Task: estimate the r²SCAN on r²SCAN+rVV10 geometries result for a C atom (bonded to 3 H and N; one of 6 alike) of intact adsorbed ZrCp(NMe2)3 on Ru(0001) (clean surface) (adsorption density 0.99 nm⁻²) (remark: partly dissociated, with a bond stretched by over 18%).
Answer: CLS_max − CLS_min for C 1s over like atoms (initial state) 0.56 eV